Relaxed structures from a DFT study of an adlayer of ZrCp on Al-terminated D023-ZrAl3(110)

They can include metastable forms and reference structures, such as a clean host or a free molecule. Learned potentials proposed many of the starting structures, and made any amorphous part.

A slab (Al110C40H40Zr38), relaxed in rev-vdW-DF2 with the first 80 atoms held:
228
Lattice="16.5987 0 0 -7.5872 14.7631 0 0 0 27.5" pbc="T T F"
Al 8.299 0 6
Al 15.389 0.738 6
Al 5.881 1.476 6
Al 12.971 2.215 6
Al 3.462 2.953 6
Al 10.552 3.691 6
Al 1.044 4.429 6
Al 8.134 5.167 6
Al -1.375 5.905 6
Al 5.715 6.643 6
Al -3.794 7.382 6
Al 3.296 8.12 6
Al 10.386 8.858 6
Al 0.878 9.596 6
Al 7.968 10.334 6
Al -1.541 11.072 6
Al 5.549 11.81 6
Al -3.959 12.549 6
Al 3.131 13.287 6
Al -6.378 14.025 6
Al 3.546 0.37 7.417
Zr 10.692 1.2 7.417
Zr 1.07 1.753 7.417
Al 8.216 2.583 7.417
Al -1.292 3.323 7.417
Zr 5.854 4.153 7.417
Zr 12.831 4.705 7.417
Al 3.379 5.535 7.417
Al 10.47 6.275 7.417
Zr 1.017 7.105 7.417
Zr 7.994 7.658 7.417
Al -1.458 8.488 7.417
Al 5.633 9.228 7.417
Zr -3.82 10.058 7.417
Zr 3.157 10.611 7.417
Al 10.303 11.441 7.417
Al 0.796 12.181 7.417
Zr 7.942 13.011 7.417
Zr -1.68 13.563 7.417
Al 5.466 14.393 7.417
Al 8.299 0 8.834
Al 15.389 0.738 8.834
Al 5.881 1.476 8.834
Al 12.971 2.215 8.834
Al 3.462 2.953 8.834
Al 10.552 3.691 8.834
Al 1.044 4.429 8.834
Al 8.134 5.167 8.834
Al -1.375 5.905 8.834
Al 5.715 6.643 8.834
Al -3.794 7.382 8.834
Al 3.296 8.12 8.834
Al 10.386 8.858 8.834
Al 0.878 9.596 8.834
Al 7.968 10.334 8.834
Al -1.541 11.072 8.834
Al 5.549 11.81 8.834
Al -3.959 12.549 8.834
Al 3.131 13.287 8.834
Al -6.378 14.025 8.834
Zr 3.488 0.276 10.25
Al 10.634 1.106 10.25
Al 1.127 1.846 10.25
Zr 8.273 2.676 10.25
Zr -1.349 3.229 10.25
Al 5.797 4.059 10.25
Al 12.889 4.799 10.25
Zr 3.436 5.629 10.25
Zr 10.413 6.182 10.25
Al 0.96 7.012 10.25
Al 8.051 7.752 10.25
Zr -1.401 8.582 10.25
Zr 5.576 9.134 10.25
Al -3.877 9.964 10.25
Al 3.214 10.704 10.25
Zr 10.36 11.534 10.25
Zr 0.738 12.087 10.25
Al 7.885 12.917 10.25
Al -1.623 13.657 10.25
Zr 5.523 14.487 10.25
Al 5.868 1.483 11.584
Al 3.456 2.948 11.638
Al 5.558 11.816 11.624
Al 3.138 13.288 11.563
Al 15.387 0.738 11.706
Al 12.991 2.216 11.72
Al 10.554 3.707 11.719
Al 1.047 4.438 11.664
Al 8.129 5.171 11.693
Al -1.381 5.9 11.688
Al 5.728 6.644 11.707
Al 12.802 7.377 11.674
Al 3.285 8.108 11.702
Al 10.397 8.851 11.68
Al 0.874 9.594 11.705
Al 7.965 10.323 11.675
Al -1.539 11.062 11.709
Al -3.97 12.547 11.716
Al -6.373 14.032 11.699
Al 0.715 14.755 11.671
Zr 10.705 1.203 13.036
Zr -1.687 13.548 13.047
Zr 1.056 1.759 13.073
Al 8.245 2.617 13.074
Al -1.287 3.359 13.079
Zr 5.844 4.162 13.098
Zr 12.813 4.69 13.127
Al 3.382 5.573 13.071
Al 10.482 6.273 13.082
Zr 1.007 7.107 13.108
Zr 8.016 7.63 13.124
Al -1.486 8.445 13.072
Al 5.647 9.171 13.061
Zr -3.816 10.055 13.11
Zr 3.18 10.575 13.082
Al 10.291 11.394 13.066
Zr 7.962 13.011 13.081
Al 0.76 12.123 13.325
Al 3.529 0.361 13.363
Al 5.505 14.411 13.369
Al 5.923 1.47 14.236
Al 3.119 13.195 14.208
Al 5.563 11.743 14.324
Al 3.444 2.995 14.358
Al 1.042 4.415 14.432
Al -1.384 5.898 14.514
Al 12.795 7.385 14.458
Al 10.394 8.878 14.478
Al 7.973 10.356 14.456
Al -6.359 14.042 14.549
Al 0.686 14.739 14.465
Al 15.396 0.745 14.571
Al 12.982 2.163 14.61
Al 8.124 5.113 14.596
Al 0.891 9.635 14.58
Al -1.506 11.119 14.583
Al -3.904 12.6 14.605
Al 5.8 6.629 14.688
Al 3.214 8.133 14.676
Al 10.619 3.577 14.822
Zr 8.147 2.496 15.911
Zr -1.348 3.215 15.911
Zr 3.449 5.534 15.876
Zr 10.388 6.269 15.887
Zr -1.356 8.621 15.885
Zr 5.54 9.259 15.855
Zr 10.404 11.6 15.88
Zr 10.677 0.611 16.029
H 5.312 3.54 16.54
H 2.904 12.178 16.635
H 5.313 13.35 17.035
H 0.657 5.627 17.146
H 5.599 0.936 17.154
C 6.102 3.122 17.155
C 3.083 13.118 17.157
H 13.097 5.92 17.319
C 6.274 1.741 17.439
H 8.195 9.273 17.396
C 4.358 13.707 17.419
H -5.499 14.401 17.381
H 14.479 0.546 17.496
H 1.958 3.283 17.549
C 1.663 5.512 17.542
H 12.034 8.373 17.53
H -0.813 11.39 17.485
H 6.901 11.632 17.489
C -5.755 13.378 17.649
C 2.347 4.276 17.75
H 7.286 4.92 17.702
C 12.096 6.143 17.678
C 7.162 9.417 17.699
H 1.15 9.555 17.674
C -0.949 10.333 17.709
C 6.47 10.662 17.721
C 14.753 1.566 17.753
H 12.779 2.636 17.779
C 7.16 3.842 17.759
C 11.531 7.444 17.778
C 0.088 9.36 17.803
C -4.824 12.317 17.849
H -3.743 12.404 17.776
H 1.033 13.675 17.835
C 2.098 13.89 17.834
C 13.857 2.665 17.904
C 2.537 6.567 17.918
H 2.301 7.626 17.894
C 9.543 12.881 17.93
H 8.618 13.451 17.868
H 0.371 1.429 18.013
C -0.536 2.031 18.036
C 11.095 5.197 18.026
C -2.176 9.697 18.033
H -3.148 10.177 18.037
H 11.209 4.118 18.058
H 6.489 7.335 18.15
C 6.249 8.391 18.06
C 5.128 10.403 18.093
C 7.465 1.606 18.2
C 10.183 7.305 18.188
C -0.511 8.126 18.194
H 4.344 11.145 18.21
C 11.741 0.06 18.266
C 14.621 3.803 18.282
C 3.622 4.573 18.275
C 9.905 5.92 18.337
C -1.907 8.338 18.337
C 4.982 9.009 18.296
C -5.562 11.166 18.257
C 9.662 11.522 18.311
C 8.02 2.901 18.397
C -0.62 3.405 18.369
C 3.763 5.978 18.355
H 0.009 7.199 18.409
H 9.486 8.115 18.379
C 10.347 0.184 18.514
H -2.367 4.781 18.546
H 7.83 0.68 18.625
H 4.371 3.848 18.573
H 4.072 8.526 18.629
H -5.158 10.204 18.561
H 12.513 0.695 18.688
H 0.192 4.033 18.708
H 8.974 5.498 18.698
H -2.631 7.599 18.665
H 8.856 10.884 18.651
H 4.629 6.492 18.753
H 8.918 3.131 18.966
H 9.894 0.93 19.16

A slab (Al110C40H40Zr38, net moment 0.2 μB), relaxed in rev-vdW-DF2 with the first 80 atoms held:
228
Lattice="16.5987 0 0 -7.5872 14.7631 0 0 0 27.5" pbc="T T F"
Al 8.299 0 6
Al 15.389 0.738 6
Al 5.881 1.476 6
Al 12.971 2.215 6
Al 3.462 2.953 6
Al 10.552 3.691 6
Al 1.044 4.429 6
Al 8.134 5.167 6
Al -1.375 5.905 6
Al 5.715 6.643 6
Al -3.794 7.382 6
Al 3.296 8.12 6
Al 10.386 8.858 6
Al 0.878 9.596 6
Al 7.968 10.334 6
Al -1.541 11.072 6
Al 5.549 11.81 6
Al -3.959 12.549 6
Al 3.131 13.287 6
Al -6.378 14.025 6
Al 3.546 0.37 7.417
Zr 10.692 1.2 7.417
Zr 1.07 1.753 7.417
Al 8.216 2.583 7.417
Al -1.292 3.323 7.417
Zr 5.854 4.153 7.417
Zr 12.831 4.705 7.417
Al 3.379 5.535 7.417
Al 10.47 6.275 7.417
Zr 1.017 7.105 7.417
Zr 7.994 7.658 7.417
Al -1.458 8.488 7.417
Al 5.633 9.228 7.417
Zr -3.82 10.058 7.417
Zr 3.157 10.611 7.417
Al 10.303 11.441 7.417
Al 0.796 12.181 7.417
Zr 7.942 13.011 7.417
Zr -1.68 13.563 7.417
Al 5.466 14.393 7.417
Al 8.299 0 8.834
Al 15.389 0.738 8.834
Al 5.881 1.476 8.834
Al 12.971 2.215 8.834
Al 3.462 2.953 8.834
Al 10.552 3.691 8.834
Al 1.044 4.429 8.834
Al 8.134 5.167 8.834
Al -1.375 5.905 8.834
Al 5.715 6.643 8.834
Al -3.794 7.382 8.834
Al 3.296 8.12 8.834
Al 10.386 8.858 8.834
Al 0.878 9.596 8.834
Al 7.968 10.334 8.834
Al -1.541 11.072 8.834
Al 5.549 11.81 8.834
Al -3.959 12.549 8.834
Al 3.131 13.287 8.834
Al -6.378 14.025 8.834
Zr 3.488 0.276 10.25
Al 10.634 1.106 10.25
Al 1.127 1.846 10.25
Zr 8.273 2.676 10.25
Zr -1.349 3.229 10.25
Al 5.797 4.059 10.25
Al 12.889 4.799 10.25
Zr 3.436 5.629 10.25
Zr 10.413 6.182 10.25
Al 0.96 7.012 10.25
Al 8.051 7.752 10.25
Zr -1.401 8.582 10.25
Zr 5.576 9.134 10.25
Al -3.877 9.964 10.25
Al 3.214 10.704 10.25
Zr 10.36 11.534 10.25
Zr 0.738 12.087 10.25
Al 7.885 12.917 10.25
Al -1.623 13.657 10.25
Zr 5.523 14.487 10.25
Al 5.877 1.489 11.574
Al 3.453 2.952 11.646
Al 10.385 8.863 11.623
Al 7.971 10.325 11.634
Al 5.556 11.81 11.604
Al 3.147 13.291 11.57
Al 15.355 0.752 11.741
Al 12.978 2.225 11.704
Al 10.55 3.705 11.708
Al 1.042 4.439 11.683
Al 8.12 5.173 11.687
Al -1.38 5.907 11.674
Al 5.709 6.646 11.718
Al 12.795 7.377 11.667
Al 3.286 8.112 11.715
Al 0.874 9.593 11.716
Al -1.531 11.068 11.699
Al -3.964 12.536 11.693
Al -6.369 14.021 11.698
Al 0.718 14.753 11.677
Zr 10.708 1.208 13.031
Zr 1.067 1.761 13.036
Zr -1.684 13.564 13.033
Al 8.254 2.632 13.077
Al -1.309 3.34 13.094
Zr 5.857 4.176 13.121
Zr 12.796 4.701 13.123
Al 3.382 5.558 13.094
Al 10.45 6.244 13.056
Zr 1.029 7.106 13.125
Zr 7.995 7.642 13.106
Al -1.46 8.453 13.063
Al 5.614 9.156 13.072
Zr -3.802 10.037 13.066
Zr 3.168 10.594 13.095
Zr 7.948 13.028 13.052
Al 5.507 14.418 13.341
Al 3.526 0.35 13.387
Al 10.328 11.456 13.415
Al 0.742 12.116 13.355
Al 5.924 1.479 14.221
Al 3.091 13.235 14.222
Al 10.396 8.797 14.319
Al 7.966 10.314 14.339
Al 5.569 11.762 14.281
Al 3.512 2.994 14.402
Al -1.381 5.928 14.448
Al 1.009 4.413 14.524
Al -3.79 7.414 14.463
Al -3.967 12.572 14.474
Al -6.377 14.011 14.5
Al 0.666 14.756 14.472
Al 13.003 2.154 14.579
Al 8.154 5.151 14.586
Al 0.88 9.625 14.633
Al -1.551 11.126 14.568
Al 15.432 0.732 14.734
Al 3.301 8.161 14.682
Al 10.593 3.571 14.789
Al 5.797 6.649 14.758
Zr 8.088 2.544 15.921
Zr -1.395 3.321 15.944
Zr 3.377 5.52 15.924
Zr 10.461 6.256 15.861
Zr -1.476 8.674 15.875
Zr 5.703 9.374 15.892
Zr 10.602 0.723 16.025
Zr 1.458 1.856 16.066
H 4.083 12.545 16.531
H -3.895 14.4 16.721
H 5.415 0.991 16.809
H 5.311 3.686 16.846
H -6.412 13.424 16.931
H 13.4 5.612 17.037
H 0.716 6.539 17.111
H 9.024 8.722 17.111
C 3.817 13.416 17.122
C 6.154 1.657 17.247
H 5.738 14.571 17.197
C 2.873 0.104 17.267
C 6.079 3.076 17.317
H 12.288 3.174 17.293
H 6.18 12.249 17.274
C -6.062 14.39 17.299
H -1.449 11.552 17.374
C 13.863 4.742 17.497
H 7.81 6.362 17.479
C 9.493 7.828 17.502
C 4.702 14.461 17.517
C 13.299 3.442 17.596
C 1.653 6.224 17.562
H 2.812 8.126 17.607
H -3.71 10.129 17.612
C -1.51 10.492 17.617
H 8.177 10.516 17.592
C 6.06 11.214 17.578
H 1.672 13.014 17.625
C 8.855 6.57 17.693
C 7.125 10.284 17.737
C 2.553 13.647 17.731
C 2.784 7.053 17.772
C -2.708 9.748 17.798
C 7.323 1.244 17.942
H 1.316 4.056 17.917
C 10.849 7.702 17.9
H 11.587 8.496 17.876
C -0.411 9.64 17.94
C 1.992 4.904 17.952
H 0.638 9.928 17.958
C 4.857 10.574 17.988
H 3.863 11.013 18.011
H 7.621 0.213 18.094
C 0.763 0.514 18.117
C 2.945 1.266 18.065
C 7.189 3.538 18.057
C -1.434 4.699 18.057
C 14.268 2.59 18.192
H -0.756 5.537 18.154
C 9.829 5.665 18.216
C -2.358 8.444 18.235
C 6.574 9.069 18.241
H 3.837 1.854 18.256
H 7.399 4.573 18.307
C 3.846 6.227 18.261
C 11.051 6.37 18.342
C -0.943 8.379 18.327
H 16.315 0.397 18.38
C 11.563 0.574 18.369
H 14.153 1.534 18.416
C 7.967 2.411 18.442
C 3.344 4.902 18.375
C 5.178 9.264 18.399
C 10.246 0.064 18.502
C -1.182 3.37 18.484
H 9.677 4.622 18.475
H 4.849 6.542 18.532
H -3.041 7.635 18.479
H 7.13 8.185 18.536
C 1.649 1.518 18.586
H 3.904 4.046 18.741
H 11.978 5.945 18.719
H -0.366 7.538 18.698
H 4.48 8.554 18.822
H 11.943 1.464 18.863
H -0.314 3.031 19.032
H 9.476 0.482 19.141
H 8.866 2.447 19.051
H 1.416 2.315 19.286

A slab (Al110C40H40Zr38), relaxed in rev-vdW-DF2 with the first 80 atoms held:
228
Lattice="16.5987 0 0 -7.5872 14.7631 0 0 0 27.5" pbc="T T F"
Al 8.299 0 6
Al 15.389 0.738 6
Al 5.881 1.476 6
Al 12.971 2.215 6
Al 3.462 2.953 6
Al 10.552 3.691 6
Al 1.044 4.429 6
Al 8.134 5.167 6
Al -1.375 5.905 6
Al 5.715 6.643 6
Al -3.794 7.382 6
Al 3.296 8.12 6
Al 10.386 8.858 6
Al 0.878 9.596 6
Al 7.968 10.334 6
Al -1.541 11.072 6
Al 5.549 11.81 6
Al -3.959 12.549 6
Al 3.131 13.287 6
Al -6.378 14.025 6
Al 3.546 0.37 7.417
Zr 10.692 1.2 7.417
Zr 1.07 1.753 7.417
Al 8.216 2.583 7.417
Al -1.292 3.323 7.417
Zr 5.854 4.153 7.417
Zr 12.831 4.705 7.417
Al 3.379 5.535 7.417
Al 10.47 6.275 7.417
Zr 1.017 7.105 7.417
Zr 7.994 7.658 7.417
Al -1.458 8.488 7.417
Al 5.633 9.228 7.417
Zr -3.82 10.058 7.417
Zr 3.157 10.611 7.417
Al 10.303 11.441 7.417
Al 0.796 12.181 7.417
Zr 7.942 13.011 7.417
Zr -1.68 13.563 7.417
Al 5.466 14.393 7.417
Al 8.299 0 8.834
Al 15.389 0.738 8.834
Al 5.881 1.476 8.834
Al 12.971 2.215 8.834
Al 3.462 2.953 8.834
Al 10.552 3.691 8.834
Al 1.044 4.429 8.834
Al 8.134 5.167 8.834
Al -1.375 5.905 8.834
Al 5.715 6.643 8.834
Al -3.794 7.382 8.834
Al 3.296 8.12 8.834
Al 10.386 8.858 8.834
Al 0.878 9.596 8.834
Al 7.968 10.334 8.834
Al -1.541 11.072 8.834
Al 5.549 11.81 8.834
Al -3.959 12.549 8.834
Al 3.131 13.287 8.834
Al -6.378 14.025 8.834
Zr 3.488 0.276 10.25
Al 10.634 1.106 10.25
Al 1.127 1.846 10.25
Zr 8.273 2.676 10.25
Zr -1.349 3.229 10.25
Al 5.797 4.059 10.25
Al 12.889 4.799 10.25
Zr 3.436 5.629 10.25
Zr 10.413 6.182 10.25
Al 0.96 7.012 10.25
Al 8.051 7.752 10.25
Zr -1.401 8.582 10.25
Zr 5.576 9.134 10.25
Al -3.877 9.964 10.25
Al 3.214 10.704 10.25
Zr 10.36 11.534 10.25
Zr 0.738 12.087 10.25
Al 7.885 12.917 10.25
Al -1.623 13.657 10.25
Zr 5.523 14.487 10.25
Al 5.867 1.486 11.578
Al 3.456 2.95 11.642
Al 5.558 11.813 11.623
Al 3.137 13.284 11.556
Al 15.383 0.736 11.709
Al 12.985 2.217 11.716
Al 10.552 3.703 11.717
Al 1.046 4.44 11.658
Al 8.13 5.174 11.697
Al -1.383 5.902 11.686
Al 5.726 6.647 11.71
Al 12.801 7.378 11.672
Al 3.285 8.112 11.704
Al 10.395 8.853 11.679
Al 0.87 9.596 11.708
Al 7.961 10.323 11.686
Al -1.54 11.062 11.711
Al -3.973 12.546 11.713
Al -6.376 14.035 11.698
Al 0.712 14.753 11.668
Zr 10.7 1.186 13.035
Zr -1.695 13.549 13.045
Zr 1.046 1.766 13.074
Al 8.243 2.617 13.074
Al -1.3 3.353 13.068
Zr 5.85 4.167 13.11
Zr 12.801 4.692 13.135
Al 3.384 5.575 13.068
Al 10.476 6.284 13.072
Zr 1.009 7.11 13.109
Zr 8.008 7.637 13.12
Al -1.491 8.443 13.073
Al 5.639 9.171 13.079
Zr -3.819 10.058 13.109
Zr 3.172 10.582 13.083
Al 10.288 11.395 13.066
Zr 7.965 13.008 13.082
Al 0.753 12.122 13.335
Al 5.511 14.399 13.346
Al 3.523 0.367 13.354
Al 5.909 1.478 14.226
Al 3.117 13.213 14.197
Al 5.568 11.734 14.321
Al 3.441 2.998 14.363
Al 1.036 4.421 14.412
Al -1.385 5.893 14.502
Al -3.794 7.398 14.465
Al 10.388 8.866 14.474
Al 7.977 10.349 14.49
Al -6.36 14.059 14.546
Al 0.658 14.743 14.453
Al 15.393 0.729 14.596
Al 12.975 2.145 14.593
Al 8.152 5.138 14.599
Al 0.879 9.632 14.596
Al -1.517 11.121 14.596
Al -3.913 12.606 14.598
Al 5.8 6.64 14.698
Al 3.219 8.141 14.676
Al 10.606 3.535 14.814
Zr 8.095 2.5 15.912
Zr -1.373 3.225 15.886
Zr 3.439 5.534 15.87
Zr 10.475 6.206 15.872
Zr -1.393 8.616 15.887
Zr 5.526 9.267 15.892
Zr 10.383 11.63 15.872
Zr 10.616 0.663 16.028
H 3.157 12.196 16.468
H 5.379 3.755 16.619
H 5.335 1.069 16.878
H 0.592 5.665 17.034
C 3.196 13.134 17.023
H 5.388 13.622 17.031
C 6.086 3.165 17.194
C 6.099 1.744 17.265
C 4.383 13.844 17.39
H -5.343 14.393 17.369
H 1.844 3.302 17.5
C 1.584 5.534 17.459
H 9.747 8.758 17.515
H 12.603 2.945 17.624
H -1.216 11.369 17.554
H 6.691 11.699 17.606
C -5.684 13.396 17.643
H 1.065 13.399 17.631
H 14.219 0.762 17.673
C 2.243 4.292 17.704
C -1.225 10.299 17.749
C 2.096 13.737 17.696
C 13.674 2.937 17.818
H 2.226 7.641 17.809
C 10.036 7.743 17.759
H 12.255 7.92 17.797
H 8.007 9.347 17.757
H 0.958 9.778 17.765
C 6.249 10.729 17.816
H -3.761 12.264 17.833
H 8.695 13.644 17.773
C 14.521 1.79 17.851
C 7.187 3.66 17.928
C 2.455 6.582 17.859
H 8.093 6.648 17.886
C 11.376 7.301 17.916
C -0.078 9.457 17.861
C 6.946 9.492 17.903
C -4.848 12.267 17.878
C 9.571 13.005 17.879
C 7.238 1.362 18.024
C 9.175 6.627 17.954
C -2.373 9.51 18.029
H -3.398 9.865 18.006
C 14.48 4.075 18.109
H 7.43 4.708 18.065
C 4.879 10.465 18.062
H 4.084 11.202 18.1
C -0.765 2.22 18.166
H -2.442 5.11 18.166
C 9.991 5.499 18.248
C 11.343 5.913 18.219
C -0.53 8.155 18.216
C 6.008 8.469 18.194
C 11.593 0.111 18.288
H 7.497 0.344 18.293
H 0.107 1.575 18.271
C -0.793 3.625 18.338
C 3.503 4.578 18.271
C 3.655 5.983 18.349
C -1.942 8.19 18.322
C 4.722 9.078 18.285
C -5.684 11.179 18.268
C 9.567 11.642 18.269
C 7.91 2.545 18.439
H 9.656 4.486 18.437
H 12.194 5.265 18.398
H 0.091 7.291 18.422
H 6.239 7.421 18.355
C 10.183 0.047 18.472
H 4.234 3.844 18.595
H -2.569 7.352 18.613
H 3.792 8.594 18.554
H 11.236 10.195 18.598
H 8.702 11.077 18.595
H 0.033 4.245 18.658
H 12.257 0.824 18.769
H 4.507 6.495 18.78
H 9.611 0.678 19.143
H 8.787 2.595 19.079

A slab (Al110C40H40Zr38), relaxed in rev-vdW-DF2 with the first 80 atoms held:
228
Lattice="16.5987 0 0 -7.5872 14.7631 0 0 0 27.5" pbc="T T F"
Al 8.299 0 6
Al 15.389 0.738 6
Al 5.881 1.476 6
Al 12.971 2.215 6
Al 3.462 2.953 6
Al 10.552 3.691 6
Al 1.044 4.429 6
Al 8.134 5.167 6
Al -1.375 5.905 6
Al 5.715 6.643 6
Al -3.794 7.382 6
Al 3.296 8.12 6
Al 10.386 8.858 6
Al 0.878 9.596 6
Al 7.968 10.334 6
Al -1.541 11.072 6
Al 5.549 11.81 6
Al -3.959 12.549 6
Al 3.131 13.287 6
Al -6.378 14.025 6
Al 3.546 0.37 7.417
Zr 10.692 1.2 7.417
Zr 1.07 1.753 7.417
Al 8.216 2.583 7.417
Al -1.292 3.323 7.417
Zr 5.854 4.153 7.417
Zr 12.831 4.705 7.417
Al 3.379 5.535 7.417
Al 10.47 6.275 7.417
Zr 1.017 7.105 7.417
Zr 7.994 7.658 7.417
Al -1.458 8.488 7.417
Al 5.633 9.228 7.417
Zr -3.82 10.058 7.417
Zr 3.157 10.611 7.417
Al 10.303 11.441 7.417
Al 0.796 12.181 7.417
Zr 7.942 13.011 7.417
Zr -1.68 13.563 7.417
Al 5.466 14.393 7.417
Al 8.299 0 8.834
Al 15.389 0.738 8.834
Al 5.881 1.476 8.834
Al 12.971 2.215 8.834
Al 3.462 2.953 8.834
Al 10.552 3.691 8.834
Al 1.044 4.429 8.834
Al 8.134 5.167 8.834
Al -1.375 5.905 8.834
Al 5.715 6.643 8.834
Al -3.794 7.382 8.834
Al 3.296 8.12 8.834
Al 10.386 8.858 8.834
Al 0.878 9.596 8.834
Al 7.968 10.334 8.834
Al -1.541 11.072 8.834
Al 5.549 11.81 8.834
Al -3.959 12.549 8.834
Al 3.131 13.287 8.834
Al -6.378 14.025 8.834
Zr 3.488 0.276 10.25
Al 10.634 1.106 10.25
Al 1.127 1.846 10.25
Zr 8.273 2.676 10.25
Zr -1.349 3.229 10.25
Al 5.797 4.059 10.25
Al 12.889 4.799 10.25
Zr 3.436 5.629 10.25
Zr 10.413 6.182 10.25
Al 0.96 7.012 10.25
Al 8.051 7.752 10.25
Zr -1.401 8.582 10.25
Zr 5.576 9.134 10.25
Al -3.877 9.964 10.25
Al 3.214 10.704 10.25
Zr 10.36 11.534 10.25
Zr 0.738 12.087 10.25
Al 7.885 12.917 10.25
Al -1.623 13.657 10.25
Zr 5.523 14.487 10.25
Al 5.867 1.487 11.578
Al 3.455 2.95 11.64
Al 5.558 11.813 11.624
Al 3.137 13.284 11.556
Al 15.382 0.736 11.71
Al 12.983 2.218 11.715
Al 10.551 3.703 11.718
Al 1.045 4.441 11.656
Al 8.131 5.174 11.698
Al -1.383 5.903 11.684
Al 5.727 6.648 11.71
Al 12.801 7.379 11.671
Al 3.286 8.113 11.704
Al 10.395 8.854 11.679
Al 0.87 9.597 11.71
Al 7.96 10.322 11.687
Al -1.54 11.062 11.711
Al -3.973 12.547 11.712
Al -6.377 14.036 11.697
Al 0.712 14.753 11.667
Zr 10.701 1.184 13.034
Zr -1.694 13.55 13.045
Zr 1.046 1.767 13.075
Al 8.242 2.614 13.076
Al -1.303 3.352 13.065
Zr 5.851 4.168 13.111
Zr 12.799 4.693 13.134
Al 3.386 5.577 13.068
Al 10.477 6.287 13.073
Zr 1.01 7.113 13.11
Zr 8.008 7.637 13.119
Al -1.49 8.447 13.073
Al 5.637 9.169 13.085
Zr -3.819 10.059 13.107
Zr 3.172 10.583 13.082
Al 10.288 11.394 13.066
Zr 7.965 13.007 13.082
Al 0.753 12.122 13.337
Al 5.513 14.399 13.345
Al 3.522 0.368 13.351
Al 5.903 1.475 14.225
Al 3.117 13.216 14.198
Al 5.567 11.732 14.322
Al 3.439 3.001 14.36
Al 1.037 4.424 14.406
Al -1.386 5.892 14.497
Al -3.793 7.402 14.464
Al 10.389 8.864 14.475
Al 7.978 10.348 14.495
Al -6.36 14.061 14.54
Al 0.656 14.745 14.452
Al 15.392 0.727 14.603
Al 12.976 2.146 14.591
Al 8.158 5.137 14.598
Al 0.879 9.633 14.604
Al -1.518 11.12 14.596
Al -3.913 12.608 14.596
Al 5.807 6.64 14.702
Al 3.226 8.145 14.677
Al 10.595 3.53 14.81
Zr 8.077 2.494 15.918
Zr -1.371 3.231 15.88
Zr 3.445 5.537 15.87
Zr 10.491 6.197 15.875
Zr -1.404 8.613 15.886
Zr 5.536 9.264 15.906
Zr 10.379 11.64 15.873
Zr 10.609 0.677 16.026
H 3.135 12.217 16.459
H 5.304 3.655 16.622
H 5.366 0.975 16.896
H 0.589 5.705 16.996
C 3.19 13.152 17.017
H 5.385 13.632 16.994
C 6.039 3.099 17.197
C 6.101 1.682 17.282
C 1.573 5.567 17.437
C 4.387 13.855 17.369
H -5.243 14.382 17.356
H 1.808 3.334 17.503
H 9.686 8.765 17.452
H 12.573 2.93 17.574
H -1.267 11.358 17.565
H 6.629 11.742 17.607
C -5.631 13.404 17.635
H 14.269 0.806 17.743
C 2.216 4.321 17.701
H 8.015 6.654 17.744
C 9.962 7.753 17.723
H 1.069 13.428 17.654
H 8.76 13.75 17.728
C 2.103 13.762 17.706
C 13.641 2.965 17.784
C 2.447 6.611 17.838
H 2.224 7.67 17.774
H 7.983 9.416 17.829
H 0.913 9.781 17.803
C -1.272 10.287 17.756
C 6.199 10.767 17.822
C 14.528 1.852 17.883
C 7.124 3.641 17.922
C 9.092 6.639 17.881
H 12.175 7.934 17.886
C -0.122 9.453 17.883
C 6.916 9.544 17.942
C -4.85 12.243 17.893
H -3.764 12.192 17.86
C 9.605 13.073 17.851
C 7.253 1.347 18.043
C 14.398 4.144 18.043
H 7.328 4.699 18.05
H -2.566 5.166 18.033
C 11.292 7.313 17.955
C -2.42 9.489 18.015
H -3.448 9.837 17.974
C 4.829 10.482 18.05
H 4.021 11.203 18.065
C -0.784 2.344 18.212
C 9.892 5.514 18.23
C -0.571 8.146 18.227
C 5.991 8.509 18.235
C 11.615 0.124 18.271
H 7.544 0.344 18.328
C -0.865 3.753 18.323
C 3.475 4.601 18.274
C 11.244 5.928 18.27
C 3.638 6.007 18.343
C -1.985 8.171 18.31
C 4.694 9.098 18.294
C -5.737 11.194 18.279
C 9.536 11.715 18.252
H 0.107 1.736 18.366
C 7.885 2.556 18.444
H 9.549 4.503 18.41
H 0.055 7.287 18.439
H 6.241 7.472 18.429
C 10.207 0.071 18.474
H 12.084 5.281 18.505
H 4.199 3.865 18.608
H -0.067 4.415 18.631
H -2.61 7.327 18.585
H 3.769 8.602 18.557
H 11.139 10.202 18.624
H 8.641 11.194 18.57
H 12.289 0.834 18.742
H 4.492 6.514 18.775
H 9.648 0.71 19.148
H 8.759 2.639 19.084
